Computed values

When a freestanding (011)-oriented monoclinic HfO2 (P21/c) thin film with a thickness of 8 cation layers (2×1 cell, bare) is calculated with r2SCAN+rVV10 (remark: not checked against measurements; the k-mesh can miss a band edge), the energy from the valence band maximum to the vacuum level (average of both surfaces) is 6.35 eV, the electron affinity referenced to the mean vacuum level of the two surfaces is 1.85 eV and the theoretical energy gap (counting any surface states) is 4.5 eV.
We ran optB88-vdW//rev-vdW-DF2 on the reaction Ir(MeCp)(chd)(g) + 12 NH3(g) → Ir(s) + 12 HCN(g) + 39/2 H2(g) (chd: 1,3-cyclohexadiene) (remark: this method missed its lab check, putting depositions too far uphill) and found that its reaction energy (electronic) is 23.58 eV, its ΔG_rxn (200 °C, each gas at 1 bar) is 7.11 eV, its ΔG_rxn (300 °C, each gas at 1 bar) is 4.62 eV and its ΔG_rxn (400 °C, each gas at 1 bar) is 2.08 eV.
When the reaction [C6H5N]H* + HfCp(NMe2)3 → [C6H5N]Hf(C5H5)(NMe2)2* + HNMe2 (HfCp(NMe2)3 = (cyclopentadienyl)tris(dimethylamido)hafnium) at a full inhibitor layer of aniline (bound by aniline → C6H6N* + ½ H2; 1.9 per nm²) on bare Ru(0001) slab (1.57 nm² cell) is calculated with r2SCAN+rVV10, the shorter reacting H-N distance at the transition state is 1.29 Å, the longer reacting H-N distance at the transition state is 1.33 Å, the shorter reacting Hf-N distance at the transition state is 2.28 Å and the longer reacting Hf-N distance at the transition state is 2.55 Å.
When erbium-doped HfO2 in the polar Pca2_1 phase, Er on 12.5% of cation sites with compensating V_O on 3.12% of O sites (stress-free, one quasi-random Hf28Er4O62 cell, single domain, axis 1 the long one and 3 along the polarization as counted from fluorite) is calculated with PBEsol (remark: not checked against measurements), the piezoelectric constant e33 is -0.60 C/m², the piezoelectric constant e31 is 0.07 C/m², the piezoelectric constant e32 is -0.98 C/m², the piezoelectric constant e15 is 0.27 C/m² and the piezoelectric constant e24 is 0.70 C/m².
We ran HISS on a peroxo species hosting self-trapped holes (charge state +2) in amorphous In-Ga-Zn-O (cation composition 2:1:1) (mean over sites at the top of the valence band) (remark: a learned potential made the glass; not checked against measurements, and a related check on crystals missed) and found that its charge-state transition level (0/2+) under the CBM is 1.83 eV and its charge-state transition level (0/2+) referenced to the VBM is 1.40 eV.
We ran RPBE//rev-vdW-DF2 on the reaction HBr* → Br* + H* on Si/Ti-terminated C54-TiSi2(131) (axes a < b < c) (remark: not checked against measurements) and found that its surface reaction energy ΔE, each adsorbate in its own cell is -2.05 eV.
When molybdenum(II) chloride [No. 64] is calculated with optB88-vdW//rev-vdW-DF2 (remark: not checked against measurements), the formation enthalpy is -1.1 eV per atom. Experimentally, it has a formation enthalpy of -67.4 kcal/mol (298 K).
We ran r2SCAN+rVV10 on O3 adsorbed on β-Si3N4(0001) with 6.0 OH and 6.0 NH per nm² (coverage 0.67 per nm², intact) (remark: the gap nearly closes, so it's sensitive to the cell and method; the surface is metastable, as it has a lower form) and found that its shortest nonbonded O···H distance between adsorbate O and surface H is 2.41 Å and its largest change in O-O bond length on adsorption is 0.005 Å.
When the etch step (*O)3Si(SH) + H2O(g) → (*O)2Si(OH)(SH) + *OH (H2O breaking the Si-O back bond) on α-cristobalite SiO2(101) with 4.9 single silanols per nm² (1.63 nm² cell) is calculated with transition-state theory on r2SCAN+rVV10 (remark: this method missed its lab check on barriers), the log10 of the elementary-step rate per free surface site in s⁻¹ from the gas at p = 1 Torr and T = 25 °C is -18.6, the log10 of the elementary-step rate per free surface site in s⁻¹ from the gas at p = 1 Torr and T = 250 °C is -10.0, the log10 of the elementary-step rate per free surface site in s⁻¹ from the gas at p = 1 Torr and T = 600 °C is -5.2, the log10 of the elementary-step rate constant in s⁻¹ from the adsorbed state at T = 25 °C is -17.6, the log10 of the elementary-step rate constant in s⁻¹ from the adsorbed state at T = 250 °C is -5.2 and the log10 of the elementary-step rate constant in s⁻¹ from the adsorbed state at T = 600 °C is 1.4.
When MoF2(ads) → MoF(ads) + F(ads) on Mo(110) at an O precoverage of 6.2 nm⁻² (1.12 nm² cell) is calculated with optB88-vdW//rev-vdW-DF2 (remark: the same calculation in rev-vdW-DF2 missed its lab check on clean surfaces' barriers; the layer rearranges into a higher form than its reference, and a lower one may exist), the activation energy from the adsorbed reactant is 0.49 eV, the reverse activation barrier from the separately adsorbed products is 0.46 eV and the transition-state energy relative to that on the clean surface, both referenced to the gas phase is 0.60 eV.
We ran HSE06 on r2SCAN geometries on an H atom (neighbours Ga at 1.58 Å (which has 4 O), Zn at 2.01 Å (4 O); nearest O at 2.41 and 2.49 Å) at interstitial H (charge -1; as H on metal; nearest metals Ga at 1.6 Å, Zn at 2.0 Å, Zn at 2.4 Å, Ga at 3.1 Å and Zn at 3.1 Å) in a-InGaZnO4 model prepared by cooling at 3 K/ps (remark: such values missed their lab check, which had only other elements; a learned potential made the glass; usually not the lowest form at this charge) and found that its ²H quadrupolar coupling constant (C_Q) is 0.079 MHz and its quadrupole asymmetry parameter η is 0.12.
We ran ωB97M-V//ωB97X-D3(BJ) on the gas-phase dissociation HfCl3(OEt) → HfCl2(OEt) + Cl (remark: not checked against measurements) and found that its dissociation energy at 0 K is 5.31 eV.
When the CH3 adsorbate on Cu(111) is calculated with detailed balance with unit sticking on optB88-vdW//rev-vdW-DF2 (remark: the same calculation in rev-vdW-DF2 missed its lab check on binding energies), the log10 k_des (s⁻¹) at 200 °C is 0.6, the log10 k_des (s⁻¹) at 300 °C is 3.3 and the log10 k_des (s⁻¹) at 400 °C is 5.1.
When Mg5Tl2 [No. 72] (r2SCAN structure, axes c < a < b) is calculated with PBEsol, the ballistic-limit conductance per cross-sectional area, current crossing the (111) plane is 0.489 ×10¹⁵ S/m².
When the aqueous cleavage of the Si-O bond of Si(OSiH3)2(SiH3)-OSiH3 (a cluster model of silicon's native oxide) by HF with H3O⁺ (3 further explicit waters, etchant at 1 mol/L, its parts already together, associative path) is calculated with ωB97M-V/SMD//B3LYP-D4 (remark: this method missed its lab check), the gas-phase electronic component of the free-energy barrier at 25 °C is -7.3 kJ mol⁻¹, the implicit solvation contribution to the free energy barrier at 25 °C is 0.7 kJ mol⁻¹, the ZPE contribution to ΔG‡ at 25 °C is 8.3 kJ mol⁻¹, the thermal enthalpy component of the free energy barrier at 25 °C is -1.2 kJ mol⁻¹ and the −TΔS contribution to ΔG‡ at 25 °C is 62.3 kJ mol⁻¹.
When the third transition state in the aqueous cleavage of the Ge-H bond of GeF3-H by HF2⁻ (3 further explicit waters, etchant at 1 mol/L, associative path; at this point: Ge-H breaks and H transfer) is calculated with ωB97M-V/SMD//B3LYP-D4, the bond order (Wiberg) of the Ge–H linkage to the departing fragment is 0.24, the IAO charge on the central Ge atom is 1.85 e and the q_IAO(leaving H) is -0.12 e.
When a zinc-for-carbon substitution (Zn_{C}) in 4H-silicon carbide (4H polytype, hexagonal (h) C site, charge -1, 1 unpaired electron) is calculated with PBEsol (partly with r2SCAN force constants) + T-matrix (remark: not checked against measurements; the defect's scattering is probably a little low; a weak resonance can come from the cell's size; leaves out scattering by the defect's spin or reorientation; rough, as its electronic state depends on the k-points; sensitive to a small gap between the defect's levels), the frequency of resonant phonon scattering is 3.5 THz.
When fluorine diffusing interstitially in rhodium metal [No. 225] (under 1 bar of F2, as if the solution stayed dilute and no compound formed) is calculated with PBEsol + harmonic transition-state theory on rescaled r2SCAN geometries and vibrations (remark: not checked against measurements), the log10 permeability in atoms/(m·s) at 100 °C is -37.2, the log10 permeability in atoms/(m·s) at 400 °C is -12.8 and the log10 permeability in atoms/(m·s) at 800 °C is -1.4.
We ran LAK on r2SCAN geometries on an O atom (bonded to 2 In and 1 Ga; 2.53 Å from the defect) at interstitial H (charge -1; as H on metal; nearest metals Ga at 1.5 Å, Ga at 2.6 Å, Ga at 2.9 Å, In at 2.9 Å and In at 3.3 Å) in amorphous In-Ga mixed oxide with a molar In-to-Ga ratio of 2:1 (remark: such values missed their lab check; a learned potential made the glass; usually not the lowest form at this charge; includes a lasting rearrangement of the glass) and found that its ¹⁷O quadrupolar coupling constant C_Q is 5.47 MHz.
We ran scalar-relativistic r2SCAN on an isolated neutral Sn–Hf atom pair (lowest electronic state found, the interaction energy over the bare nuclei's repulsion) (remark: not checked against measurements) and found that its screening function Φ(R = 0.9 Å) is 0.00746 and its screening function Φ(R = 1 Å) is 0.00524.
We ran ωB97X-D3(BJ) on gaseous Ru(acac)(CO)⁺ (singlet, cation of: (acetylacetonato)(carbonyl)ruthenium) and found that its Hirshfeld charge of the ruthenium atom is 0.71 e, its acac ligand charge (Hirshfeld) is 0.19 e and its Hirshfeld charge on the CO ligand is 0.10 e.
We ran binary-encounter-Bethe (BEB) theory on Hartree-Fock orbitals with an ωB97M-V threshold on gaseous SnF4(NMe3) (name: tetrafluoro(trimethylamine)tin) (remark: not checked against measurements) and found that its rate coefficient for ionization by electron impact (Maxwell–Boltzmann distribution, k_BT_e = 2 eV) is 6.4e-17 m³/s, its rate coefficient for ionization by electron impact (Maxwell–Boltzmann distribution, k_BT_e = 3 eV) is 8.7e-16 m³/s, its rate coefficient for ionization by electron impact (Maxwell–Boltzmann distribution, k_BT_e = 5 eV) is 9.2e-15 m³/s and its rate coefficient for ionization by electron impact (Maxwell–Boltzmann distribution, k_BT_e = 10 eV) is 7e-14 m³/s.
We ran ωB97M-V/SMD//B3LYP-D4 with 12 explicit outer waters and a learned potential's vibrations on the aqueous conversion of [AgCl3(H2O)]²⁻ (tetrahedral, singlet) to [AgCl3]²⁻ (trigonal planar, singlet) (balanced by liquid water) (remark: not checked against measurements; unsure by about 10 kJ/mol) and found that its standard Gibbs energy change (ΔG°, 25 °C) is 25.0 kJ mol⁻¹.
We ran harmonic transition-state theory on rev-vdW-DF2 on dissociation of adsorbed AlBr2I into AlBr2* and I* on Al-terminated Al3Ti(110) (remark: this method missed its lab check on barriers; no saddle was found on the path) and found that its log10 of the rate constant of the forward reaction in s⁻¹ at 200 °C is 12.9, its log10 of the rate constant of the forward reaction in s⁻¹ at 300 °C is 13.0, its log10 of the rate constant of the forward reaction in s⁻¹ at 400 °C is 13.1, its lg(k_rev/s⁻¹) at 300 °C, site-normalised, unit coverages is 12.6 and its log10 γ at 300 °C, γ = reaction probability per gas-surface collision is 0.0.
We ran HSE06 ΔSCF on r2SCAN geometries on an In atom (with a share of the trapped electrons; neighbours O at 2.09, 2.09 and 2.11 Å; nearest metal Ga at 2.61 Å; 2.21 Å from the defect) at an O vacancy holding one H (charge -1; as H on metal; the missing O was bonded to 3 In and 1 Ga; nearest metals In at 2.2 Å, In at 2.2 Å, Ga at 2.6 Å, In at 2.9 Å and In at 3.0 Å) in a-InGaZnO (In:Ga:Zn = 4:1:1) (remark: not checked against measurements; a learned potential made the glass; metals trap two of the electrons, and in HSE06 such forms are almost never as stable as charge +1; includes a lasting rearrangement of the glass; without the cell's charged background, about 0.2 eV higher per unit of positive charge) and found that its In 3d chemical shift in binding energy, referenced to the average of all In sites in the defect-free film is -0.23 eV.
We ran r2SCAN+rVV10 with PBEsol's Born charges and ε∞ on SrTiO3 perovskite containing 1 strontium vacancy and 1 oxygen vacancy per 4 formula units (lowest arrangement found, stress-free, space group P1, pseudocubic axes a ≤ b ≤ c, single domain at 0 K and fixed strain) (remark: this method missed its lab check; functionals disagree on whether it's polar; seems to include a switch that may be irreversible; the cell is polar, so this may be a frozen ferroelectric's response; omits the quantum motion that keeps real SrTiO3 non-polar) and found that its εr along b between E = −1 and +1 MV/cm is 119, its b-axis induced polarization at E = 1 MV/cm (stiffer bias polarity) is 3.79 μC cm⁻², its dielectric energy density at 1 MV/cm applied in the less easily polarised sense of the b axis is 1.70 J/cm³, its field-induced polarization at 1 MV/cm along b in the softer sense is 17.02 μC cm⁻² and its charged energy density for a b-axis field of 1 MV/cm with the dielectrically softer polarity is 2.63 J/cm³.
When a slab model of the orthorhombic Pca21 Hf0.5Zr0.5O2 (011) surface (free-standing, 8 cation layers) (polar axis c, Hf and Zr in alternate planes, 1×2 cell, with 3 × (OH⁻ added on the positive face and H⁺ added on the negative face) per 75 Å² cell) is calculated with one-shot HSE06 on r2SCAN+rVV10 orbitals and geometries (remark: not checked against measurements; includes the effect of the field from its faces' net charge; it may have no barrier to the lower form; rough, as the bare film leaves this phase; only metastable), the ΔE_rxn per pair of charges added to the faces (clean-slab reference, H2O consumed, exothermic if negative) is -0.901 eV.
We ran r2SCAN-D4/SMD//B3LYP-D4 with no outer waters on the aqueous conversion of [VO2(C3H4O4)(H2O)3]⁺ (distorted octahedral, singlet, ligand bound by 1 carboxyl O, protonated at carboxyl O ×2) to [VO(C3H4O4)(OH)2(H2O)]⁺ (octahedral, singlet, ligand bound by 2 carboxyl O, protonated at carboxyl O ×2) (balanced by liquid water; ligand, in any protonation state: malonate) (remark: not checked against measurements) and found that its standard Gibbs energy change (ΔG°, 25 °C) is -6.2 kJ mol⁻¹.
When fluorine interstitial defect in amorphous In-Ga-Zn oxide of metal composition In:Ga:Zn = 5:1:6 (at a site where it rests at charge -1 as a fluoride ion, with F bonded to Zn at 1.98 Å, In at 2.14 Å, Zn at 2.29 Å, Fermi level at the conduction band minimum, against ½F2) is calculated with r²SCAN (remark: a learned potential made the glass; not checked against measurements; one site in one model), the E_form, charge state -1 is -3.30 eV.
When Zn-doped InAs (F-43m, 6.25% of In sites substituted, 1.1×10²¹ cm⁻³) (periodic array of neutral dopants, at the undoped r2SCAN+rVV10 lattice, no spin-orbit coupling) is calculated with r²SCAN (remark: the same calculation in HSE06 missed its lab check), the increase in the optical absorption threshold energy is 0.556 eV, the hole optical effective mass is 0.502 m₀ and the unscreened free-carrier plasma energy is 1.75 eV.
We ran ωB97M-V//ωB97X-D3(BJ) on the gas-phase DEA channel WO2(NH2) + e⁻ → WO2 + NH2⁻ (remark: not checked against measurements; spin-contaminated) and found that its thermodynamic threshold (T = 0 K) is 4.00 eV.
When dissociation of adsorbed CH3 into CH2* and H* on Al-terminated Al3Ta(110) is calculated with harmonic transition-state theory on RPBE//rev-vdW-DF2, the log10 of the rate constant of the forward reaction in s⁻¹ at 200 °C is -5.6, the log10 of the rate constant of the forward reaction in s⁻¹ at 300 °C is -2.6, the log10 of the rate constant of the forward reaction in s⁻¹ at 400 °C is -0.4 and the lg(k_rev/s⁻¹) at 300 °C, site-normalised, unit coverages is 4.1.